DFT results

With RPBE on r2SCAN+rVV10 geometries, we obtain for a lone silver (Ag) atom on free-standing monolayer h-BN with a six-atom vacancy (one ring) singly H-terminated at each of 6 rim atoms (remark: not checked against measurements) a barrier to pass through the sheet from where it lands of 0.96 eV.